r²SCAN with half a core hole gives an O atom (neighbours Zn at 1.97 Å (which has 4 O), Zn at 1.99 Å (5 O), Zn at 2.11 Å (4 O), In at 2.15 Å (6 O)) in amorphous In-Zn oxide (In:Zn = 1:2) (defect-free, quenched sample 5, 1 eV broadening, energy scale calibrated to ZnO's measured peak) (remark: such values missed their lab check; a learned potential made the glass) a leading-edge position of the O K-edge XAS at σ_abs = 0.25 Mb of 531.75 eV, a centre of gravity of the oxygen K-edge X-ray absorption spectrum over 528–548 eV of 538.68 eV, an O K-edge XAS peak position (1st of 2 peaks) of 534.6 eV and a photon energy of O K-edge absorption peak 2 of 2 of 538.3 eV. r²SCAN with half a core hole predicts that an O atom (neighbours Zn at 1.98 Å (which has 4 O), In at 2.10 Å (6 O), Zn at 2.11 Å (5 O), In at 2.15 Å (7 O)) in amorphous InZnO_x (In/Zn = 2/1) (pristine structure from quench run 4, 1 eV line broadening, absolute energy scale set by the measured peak of ZnO) (remark: such values missed their lab check; a learned potential made the glass) has a leading-edge position of the O K-edge XAS at σ_abs = 0.25 Mb of 531.60 eV, a centre of gravity of the oxygen K-edge X-ray absorption spectrum over 528–548 eV of 538.98 eV, an O K-edge XAS peak position (1st of 3 peaks) of 533.9 eV, a photon energy of O K-edge absorption peak 2 of 3 of 537.8 eV and a hν at O K-edge XAS peak 3 of 3 of 543.4 eV. r²SCAN with half a core hole predicts that an O atom (neighbours Ga at 1.86 Å (which has 4 O), Zn at 2.03 Å (4 O), Zn at 2.05 Å (4 O), Zn at 2.11 Å (5 O)) in amorphous GaZnO_x (Ga/Zn = 2/1) (pristine structure from quench run 5, 1 eV line broadening, absolute energy scale set by the measured peak of ZnO) (remark: such values missed their lab check; a learned potential made the glass) has a leading-edge position of the O K-edge XAS at σ_abs = 0.25 Mb of 532.41 eV, a centre of gravity of the oxygen K-edge X-ray absorption spectrum over 528–548 eV of 539.04 eV, an O K-edge XAS peak position (1st of 2 peaks) of 535.3 eV and a photon energy of O K-edge absorption peak 2 of 2 of 538.4 eV. r²SCAN with half a core hole gives an O atom (neighbours In at 2.15 Å (which has 5 O), In at 2.21 Å (5 O), In at 2.28 Å (5 O), In at 2.28 Å (5 O)) in low-density amorphous InGaZnO₄ (5.53 g/cm³) (pristine structure from quench run 8, 1 eV line broadening, absolute energy scale set by the measured peak of ZnO) (remark: such values missed their lab check; a learned potential made the glass) a leading-edge position of the O K-edge XAS at σ_abs = 0.25 Mb of 531.08 eV, a centre of gravity of the oxygen K-edge X-ray absorption spectrum over 528–548 eV of 538.42 eV, an O K-edge XAS peak position (1st of 4 peaks) of 533.0 eV, a photon energy of O K-edge absorption peak 2 of 4 of 536.6 eV, a hν at O K-edge XAS peak 3 of 4 of 538.0 eV and a X-ray absorption peak energy Ep (O K edge, 4th of 4 peaks) of 542.6 eV. r²SCAN with half a core hole gives an O atom (neighbours Ga at 1.84 Å (which has 5 O), Ga at 1.86 Å (4 O), In at 2.15 Å (5 O)) in a-In–Ga–Zn–O with cation ratio In:Ga:Zn = 1:2:1 (pristine structure from quench run 6, 1 eV line broadening, absolute energy scale set by the measured peak of ZnO) (remark: such values missed their lab check; a learned potential made the glass) a leading-edge position of the O K-edge XAS at σ_abs = 0.25 Mb of 532.65 eV, a centre of gravity of the oxygen K-edge X-ray absorption spectrum over 528–548 eV of 539.07 eV, an O K-edge XAS peak position (1st of 3 peaks) of 534.2 eV, a photon energy of O K-edge absorption peak 2 of 3 of 537.4 eV and a hν at O K-edge XAS peak 3 of 3 of 546.8 eV. r²SCAN with half a core hole predicts that an O atom (neighbours Ga at 1.84 Å (which has 4 O), Ga at 1.87 Å (4 O), In at 2.15 Å (5 O)) in a-In–Ga–Zn–O with cation ratio In:Ga:Zn = 1:3:2 (pristine structure from quench run 6, 1 eV line broadening, absolute energy scale set by the measured peak of ZnO) (remark: such values missed their lab check; a learned potential made the glass) has a leading-edge position of the O K-edge XAS at σ_abs = 0.25 Mb of 532.78 eV, a centre of gravity of the oxygen K-edge X-ray absorption spectrum over 528–548 eV of 539.01 eV, an O K-edge XAS peak position (1st of 2 peaks) of 534.5 eV and a photon energy of O K-edge absorption peak 2 of 2 of 537.6 eV. r²SCAN with a full core hole predicts that an O atom (neighbours In at 2.08 Å (which has 4 O), In at 2.10 Å (6 O), In at 2.11 Å (5 O), In at 2.23 Å (6 O); 2.82 Å from the defect) at an O vacancy (charge +2; the missing O was bonded to 4 In; nearest metals In at 2.4 Å, In at 2.6 Å, In at 2.6 Å, In at 2.7 Å and Ga at 3.8 Å) in a-In–Ga–Zn–O with cation ratio In:Ga:Zn = 3:2:1 (1 eV smearing, energy calibration from the experimental ZnO peak position) (remark: such values missed their lab check; a learned potential made the glass) has a leading-edge position of the O K-edge XAS at σ_abs = 0.25 Mb of 531.73 eV, a centre of gravity of the oxygen K-edge X-ray absorption spectrum over 528–548 eV of 538.66 eV, an O K-edge XAS peak position (1st of 4 peaks) of 534.2 eV, a photon energy of O K-edge absorption peak 2 of 4 of 536.1 eV, a hν at O K-edge XAS peak 3 of 4 of 537.4 eV and a X-ray absorption peak energy Ep (O K edge, 4th of 4 peaks) of 540.3 eV. LAK with a full core hole on r²SCAN geometries gives an O atom (neighbours Ga at 1.75 Å (which has 4 O), Ga at 1.79 Å (5 O)) in amorphous Ga-Zn oxide (Ga:Zn = 5:1) (defect-free, quenched sample 4, 1 eV broadening, energy scale calibrated to ZnO's measured peak) (remark: such values missed their lab check; a learned potential made the glass) a leading-edge position of the O K-edge XAS at σ_abs = 0.25 Mb of 531.60 eV, a centre of gravity of the oxygen K-edge X-ray absorption spectrum over 528–548 eV of 538.76 eV, an O K-edge XAS peak position (1st of 3 peaks) of 533.9 eV, a photon energy of O K-edge absorption peak 2 of 3 of 538.1 eV and a hν at O K-edge XAS peak 3 of 3 of 545.2 eV. LAK with a full core hole on r²SCAN geometries gives an O atom (neighbours Zn at 1.95 Å (which has 4 O), Zn at 2.02 Å (4 O), Zn at 2.02 Å (4 O), Zn at 2.07 Å (4 O)) in amorphous GaZnO_x (Ga/Zn = 1/5) (pristine structure from quench run 1, 1 eV line broadening, absolute energy scale set by the measured peak of ZnO) (remark: such values missed their lab check; a learned potential made the glass) a leading-edge position of the O K-edge XAS at σ_abs = 0.25 Mb of 532.10 eV, a centre of gravity of the oxygen K-edge X-ray absorption spectrum over 528–548 eV of 538.44 eV, an O K-edge XAS peak position (1st of 3 peaks) of 534.5 eV, a photon energy of O K-edge absorption peak 2 of 3 of 537.3 eV and a hν at O K-edge XAS peak 3 of 3 of 543.9 eV. LAK with a full core hole on r²SCAN geometries predicts that an O atom (of a hydroxyl; neighbours Ga at 1.96 Å (which has 5 O), In at 2.13 Å (6 O); H at 0.989 Å; 0.99 Å from the defect) at interstitial H (charge +1; as a hydroxyl; nearest metals Ga at 2.5 Å, Ga at 2.6 Å, In at 2.7 Å, Ga at 3.2 Å and Ga at 3.4 Å) in amorphous In-Ga oxide (In:Ga = 1:5) (1 eV broadening, energy scale calibrated to ZnO's measured peak) (remark: such values missed their lab check; a learned potential made the glass; includes a lasting rearrangement of the glass) has a leading-edge position of the O K-edge XAS at σ_abs = 0.25 Mb of 533.45 eV, a centre of gravity of the oxygen K-edge X-ray absorption spectrum over 528–548 eV of 539.83 eV, an O K-edge XAS peak position (1st of 2 peaks) of 535.6 eV and a photon energy of O K-edge absorption peak 2 of 2 of 539.9 eV. r²SCAN with half a core hole gives an O atom (of a hydroxyl; neighbours In at 2.15 Å (which has 6 O), In at 2.16 Å (6 O); H at 0.969 Å; 0.97 Å from the defect) at interstitial H (charge +1; as a hydroxyl; nearest metals In at 2.5 Å, In at 2.6 Å, In at 2.8 Å, Ga at 2.9 Å and In at 3.0 Å) in amorphous InGaO_x (In/Ga = 2/1) (1 eV smearing, energy calibration from the experimental ZnO peak position) (remark: such values missed their lab check; a learned potential made the glass; includes a lasting rearrangement of the glass) a leading-edge position of the O K-edge XAS at σ_abs = 0.25 Mb of 533.49 eV, a centre of gravity of the oxygen K-edge X-ray absorption spectrum over 528–548 eV of 539.83 eV, an O K-edge XAS peak position (1st of 3 peaks) of 536.7 eV, a photon energy of O K-edge absorption peak 2 of 3 of 540.9 eV and a hν at O K-edge XAS peak 3 of 3 of 546.0 eV. r²SCAN with a full core hole predicts that an O atom (neighbours In at 2.02 Å (which has 4 O), In at 2.12 Å (6 O), In at 2.18 Å (6 O)) in amorphous In-Zn oxide (In:Zn = 5:1) (defect-free, quenched sample 1, 1 eV broadening, energy scale calibrated to ZnO's measured peak) (remark: such values missed their lab check; a learned potential made the glass) has a leading-edge position of the O K-edge XAS at σ_abs = 0.25 Mb of 531.10 eV, a centre of gravity of the oxygen K-edge X-ray absorption spectrum over 528–548 eV of 538.25 eV, an O K-edge XAS peak position (1st of 2 peaks) of 532.8 eV and a photon energy of O K-edge absorption peak 2 of 2 of 538.1 eV. r²SCAN with a full core hole predicts that an O atom (neighbours Ga at 1.82 Å (which has 4 O), In at 2.08 Å (5 O), In at 2.11 Å (4 O); 2.57 Å from the defect) at an O vacancy (charge 0; the missing O was bonded to 2 In and 1 Ga; nearest metals In at 1.3 Å, In at 1.9 Å, Ga at 2.6 Å, Zn at 3.1 Å and In at 3.9 Å) in a-In–Ga–Zn–O with cation ratio In:Ga:Zn = 4:1:1 (1 eV smearing, energy calibration from the experimental ZnO peak position) (remark: such values missed their lab check; a learned potential made the glass) has a leading-edge position of the O K-edge XAS at σ_abs = 0.25 Mb of 531.79 eV, a centre of gravity of the oxygen K-edge X-ray absorption spectrum over 528–548 eV of 538.31 eV, an O K-edge XAS peak position (1st of 4 peaks) of 532.8 eV, a photon energy of O K-edge absorption peak 2 of 4 of 535.3 eV, a hν at O K-edge XAS peak 3 of 4 of 536.9 eV and a X-ray absorption peak energy Ep (O K edge, 4th of 4 peaks) of 538.5 eV. LAK with a full core hole on r²SCAN geometries predicts that the mean spectrum of 8 random O atoms in amorphous InGaO_x (In/Ga = 1/1) (pristine structure from quench run 7, 1 eV line broadening, absolute energy scale set by the measured peak of ZnO) (remark: such values missed their lab check; a learned potential made the glass) has a leading-edge position of the O K-edge XAS at σ_abs = 0.25 Mb of 532.03 eV, a centre of gravity of the oxygen K-edge X-ray absorption spectrum over 528–548 eV of 538.57 eV, an O K-edge XAS peak position (1st of 2 peaks) of 533.7 eV and a photon energy of O K-edge absorption peak 2 of 2 of 538.5 eV. r²SCAN with half a core hole predicts that the mean spectrum of 8 random O atoms in amorphous form of Ga₂O₃ (pristine structure from quench run 7, 1 eV line broadening, absolute energy scale set by the measured peak of ZnO) (remark: such values missed their lab check; a learned potential made the glass) has a leading-edge position of the O K-edge XAS at σ_abs = 0.25 Mb of 532.72 eV, a centre of gravity of the oxygen K-edge X-ray absorption spectrum over 528–548 eV of 539.39 eV, an O K-edge XAS peak position (1st of 2 peaks) of 535.2 eV and a photon energy of O K-edge absorption peak 2 of 2 of 538.8 eV. LAK with a full core hole on r²SCAN geometries gives an O atom (neighbours Ga at 1.88 Å (which has 5 O), Ga at 1.89 Å (4 O), Zn at 2.10 Å (4 O), Zn at 2.12 Å (6 O)) in amorphous In-Ga-Zn oxide (In:Ga:Zn = 2:3:1) (defect-free, quenched sample 1, 1 eV broadening, energy scale calibrated to ZnO's measured peak) (remark: such values missed their lab check; a learned potential made the glass) a leading-edge position of the O K-edge XAS at σ_abs = 0.25 Mb of 532.25 eV, a centre of gravity of the oxygen K-edge X-ray absorption spectrum over 528–548 eV of 538.85 eV, an O K-edge XAS peak position (1st of 4 peaks) of 534.6 eV, a photon energy of O K-edge absorption peak 2 of 4 of 538.0 eV, a hν at O K-edge XAS peak 3 of 4 of 540.3 eV and a X-ray absorption peak energy Ep (O K edge, 4th of 4 peaks) of 545.2 eV. r²SCAN with a full core hole gives an O atom (neighbours Zn at 2.02 Å (which has 5 O), In at 2.12 Å (6 O), In at 2.12 Å (5 O), In at 2.33 Å (6 O)) in a-In–Ga–Zn–O with cation ratio In:Ga:Zn = 10:1:1 (pristine structure from quench run 5, 1 eV line broadening, absolute energy scale set by the measured peak of ZnO) (remark: such values missed their lab check; a learned potential made the glass) a leading-edge position of the O K-edge XAS at σ_abs = 0.25 Mb of 531.60 eV, a centre of gravity of the oxygen K-edge X-ray absorption spectrum over 528–548 eV of 538.32 eV, an O K-edge XAS peak position (1st of 3 peaks) of 533.1 eV, a photon energy of O K-edge absorption peak 2 of 3 of 537.9 eV and a hν at O K-edge XAS peak 3 of 3 of 544.4 eV. r²SCAN with a full core hole predicts that an O atom (neighbours Ga at 1.96 Å (which has 5 O), Ga at 2.02 Å (5 O), In at 2.14 Å (5 O), Ga at 2.24 Å (6 O)) in amorphous InGaO_x (In/Ga = 1/2) (pristine structure from quench run 1, 1 eV line broadening, absolute energy scale set by the measured peak of ZnO) (remark: such values missed their lab check; a learned potential made the glass) has a leading-edge position of the O K-edge XAS at σ_abs = 0.25 Mb of 532.43 eV, a centre of gravity of the oxygen K-edge X-ray absorption spectrum over 528–548 eV of 538.50 eV, an O K-edge XAS peak position (1st of 3 peaks) of 534.1 eV, a photon energy of O K-edge absorption peak 2 of 3 of 539.0 eV and a hν at O K-edge XAS peak 3 of 3 of 544.0 eV. r²SCAN with half a core hole predicts that the O atom (of those within 4 Å) whose 1s level changes most at an O vacancy (charge 0) in a-In–Ga–Zn–O with cation ratio In:Ga:Zn = 1:4:1 (remark: such values missed their lab check; a learned potential made the glass; some sites may ionize in a larger cell; some sites include a lasting rearrangement of the glass) has an arithmetic mean of the oxygen K-edge onsets of the 3 sites with bonds to 1 indium, 1 gallium and 1 zinc atoms (defined at 0.25 Mb, 1 eV spectral broadening, energy axis calibrated with the measured ZnO peak) of 531.62 eV, a centroid of the O K-edge X-ray absorption spectrum between 528 and 548 eV, broadened by 1 eV, aligned to the experimental peak of ZnO and averaged over 32 sites of 538.98 eV, a centroid energy Ec of the O K-edge X-ray absorption spectrum (integration window 528–548 eV, 1 eV broadening, measured ZnO peak as energy calibrant, smallest value for 32 sites) of 538.60 eV, a highest O K-edge XAS centroid among 32 sites (528–548 eV window, 1 eV broadening, aligned to the experimental peak of ZnO) of 540.02 eV, a 1σ spread of the O K-edge absorption centroid over 32 sites of 0.31 eV and a normalized first moment of the O K-edge absorption spectrum over 528–548 eV (1 eV broadening, calibrated to the measured ZnO peak, 8-site average for O bound to 3 Ga) of 539.21 eV. LAK with a full core hole on r²SCAN geometries predicts that an O atom (neighbours In at 2.07 Å (which has 5 O), In at 2.21 Å (6 O), In at 2.26 Å (6 O), In at 2.51 Å (5 O); 2.67 Å from the defect) at an O vacancy (charge 0; the missing O was bonded to 4 In; nearest metals In at 1.4 Å, In at 2.0 Å, In at 2.4 Å, In at 2.5 Å and Zn at 3.3 Å) in amorphous InZnO_x (In/Zn = 1/1) (1 eV smearing, energy calibration from the experimental ZnO peak position) (remark: such values missed their lab check; a learned potential made the glass) has a leading-edge position of the O K-edge XAS at σ_abs = 0.25 Mb of 530.75 eV, a centre of gravity of the oxygen K-edge X-ray absorption spectrum over 528–548 eV of 538.19 eV, an O K-edge XAS peak position (1st of 4 peaks) of 532.9 eV, a photon energy of O K-edge absorption peak 2 of 4 of 536.3 eV, a hν at O K-edge XAS peak 3 of 4 of 538.0 eV and a X-ray absorption peak energy Ep (O K edge, 4th of 4 peaks) of 544.7 eV. r²SCAN with a full core hole predicts that an O atom (neighbours Zn at 1.90 Å (which has 4 O), Ga at 1.97 Å (5 O), Zn at 2.02 Å (4 O), Zn at 2.24 Å (4 O)) in amorphous Ga-Zn oxide (Ga:Zn = 1:2) (defect-free, quenched sample 2, 1 eV broadening, energy scale calibrated to ZnO's measured peak) (remark: such values missed their lab check; a learned potential made the glass) has a leading-edge position of the O K-edge XAS at σ_abs = 0.25 Mb of 532.23 eV, a centre of gravity of the oxygen K-edge X-ray absorption spectrum over 528–548 eV of 538.43 eV, an O K-edge XAS peak position (1st of 4 peaks) of 533.9 eV, a photon energy of O K-edge absorption peak 2 of 4 of 537.8 eV, a hν at O K-edge XAS peak 3 of 4 of 541.8 eV and a X-ray absorption peak energy Ep (O K edge, 4th of 4 peaks) of 545.9 eV. LAK with a full core hole on r²SCAN geometries predicts that an O atom (neighbours Ga at 1.93 Å (which has 4 O), Zn at 1.95 Å (4 O), Zn at 2.07 Å (4 O), In at 2.38 Å (6 O)) in a-In–Ga–Zn–O with cation ratio In:Ga:Zn = 2:1:3 (quench 6, defect-free, rearranged to lower energy, 1 eV broadening, energies calibrated to expt. ZnO peak) (remark: such values missed their lab check; a learned potential made the glass) has a leading-edge position of the O K-edge XAS at σ_abs = 0.25 Mb of 532.36 eV, a centre of gravity of the oxygen K-edge X-ray absorption spectrum over 528–548 eV of 538.12 eV, an O K-edge XAS peak position (1st of 4 peaks) of 534.4 eV, a photon energy of O K-edge absorption peak 2 of 4 of 537.6 eV, a hν at O K-edge XAS peak 3 of 4 of 543.9 eV and a X-ray absorption peak energy Ep (O K edge, 4th of 4 peaks) of 547.1 eV. LAK with a full core hole on r²SCAN geometries predicts that an O atom (neighbours Ga at 1.93 Å (which has 4 O), Zn at 1.97 Å (4 O), Zn at 1.99 Å (3 O), In at 2.16 Å (5 O); 2.54 Å from the defect) at an O vacancy (charge +2; the missing O was bonded to 1 Ga and 3 Zn; nearest metals Zn at 2.0 Å, Zn at 2.5 Å, Zn at 2.8 Å, Zn at 2.8 Å and Ga at 3.0 Å) in amorphous In-Ga-Zn oxide (In:Ga:Zn = 1:3:6) (1 eV broadening, energy scale calibrated to ZnO's measured peak) (remark: such values missed their lab check; a learned potential made the glass; includes a lasting rearrangement of the glass) has a leading-edge position of the O K-edge XAS at σ_abs = 0.25 Mb of 532.59 eV, a centre of gravity of the oxygen K-edge X-ray absorption spectrum over 528–548 eV of 538.54 eV, an O K-edge XAS peak position (1st of 3 peaks) of 534.1 eV, a photon energy of O K-edge absorption peak 2 of 3 of 537.9 eV and a hν at O K-edge XAS peak 3 of 3 of 544.7 eV. r²SCAN with half a core hole predicts that an O atom (neighbours Zn at 1.97 Å (which has 4 O), Zn at 1.99 Å (4 O), In at 2.14 Å (6 O), In at 2.21 Å (5 O)) in a-In–Ga–Zn–O with cation ratio In:Ga:Zn = 3:1:2 (pristine structure from quench run 5, 1 eV line broadening, absolute energy scale set by the measured peak of ZnO) (remark: such values missed their lab check; a learned potential made the glass) has a leading-edge position of the O K-edge XAS at σ_abs = 0.25 Mb of 532.10 eV, a centre of gravity of the oxygen K-edge X-ray absorption spectrum over 528–548 eV of 538.51 eV, an O K-edge XAS peak position (1st of 2 peaks) of 534.0 eV and a photon energy of O K-edge absorption peak 2 of 2 of 537.8 eV.